Computed values

| compound | symmetry | method | refractive index extrapolated to infinite wavelength | high-frequency dielectric constant ε∞ | refractive index at a wavelength of 589 nm | optical anisotropy Δn in the long-wavelength limit | Δn at 589 nm | Abbe number |
|---|---|---|---|---|---|---|---|---|
| TlCeMgCl6 | P-31c | r²SCAN+U shifted to the HSE06 gap | 1.64 | 2.69 | 1.66 | 0.015 | 0.016 | 53 |
| LiYbAlCl6 | P-31c, no. 163 | r²SCAN shifted to the HSE06 gap | 1.74 | 3.04 | 1.78 | 0.003 | 0.006 | 23 |